{"compound": "GaAs", "observed": "electronic permittivity 10.75 (zincblende)", "method": "r²SCAN, on the structure from r²SCAN+rVV10", "r2SCAN electronic dielectric constant ε∞": 11.46}
{"compound": "NaF", "space_group": "#67", "observed": "NaF (Fm-3m): electronic permittivity 1.74", "method": "r²SCAN, on the structure from r²SCAN+rVV10", "r2SCAN electronic dielectric constant ε∞": 1.71}
{"compound": "osarsite (OsAsS)", "space_group": "P21/c", "method": "r²SCAN, on the structure from r²SCAN", "r2SCAN electronic dielectric constant ε∞": 15.81}